HSE06 on r²SCAN geometries gives an O atom (bonded to 1 Ga and 3 Zn at 1.87 to 2.17 Å) in underdense amorphous InGaZnO4 of density 5.53 g/cm³ (non-defective cell, melt-quench realization 8) (remark: such values missed their lab check; a learned potential made the glass) a ¹⁷O QCC (C_Q) of 4.81 MHz.
ωB97M-V//r²SCAN+rVV10 gives (cyclopentadienyl)tris(dimethylamido)hafnium adsorbed on a full inhibitor layer of HCOOH (bound by HCOOH + OH* → CHO2* + H2O; 4.1 per nm²), less one molecule per cell, on amorphous SiO2 with 4.1 OH per nm² (1.45 nm² cell) (remark: not checked against measurements; one patch of a glass that a learned potential made; the slab has a lower form) a non-dissociative adsorption energy (negative if bound) of -1.16 eV.
ωB97M-V/C-PCM//B3LYP-D4 predicts that the aqueous cleavage of the Si-C bond of Si(OH)3-CH2NH2 (a cluster model of a low-k film, as made or after a plasma) by OH⁻ (3 additional explicit water molecules, 1 M etchant, associative mechanism) (remark: this method missed its lab check) has a reactant-complex free energy at 25 °C, referenced to the free reactants of -13.4 kJ mol⁻¹, a ΔG_TS1 relative to the sum of the isolated reactants (Si–O bond making, T = 25 °C) of 72.7 kJ mol⁻¹, a relative Gibbs energy of the intermediate adduct (25 °C, separated reactants taken as zero) of 48.2 kJ mol⁻¹, a ΔG of TS2 vs. separated reactants (Si–C cleavage + H transfer, 25 °C) of 90.2 kJ mol⁻¹ and a Gibbs energy ΔG of the post-reactive complex relative to the reactants at infinite separation (25 °C) of -122.2 kJ mol⁻¹.
ωB97M-V//ωB97X-D3(BJ) gives the gas-phase dissociation Cu(hfac)(vtms)⁻ → Cu(vtms)⁻ (as loosely held pieces) + hfac (hfac: hexafluoroacetylacetonato, vtms: vinyltrimethylsilane) (remark: not checked against measurements) a dissociation energy D_0 of 5.54 eV.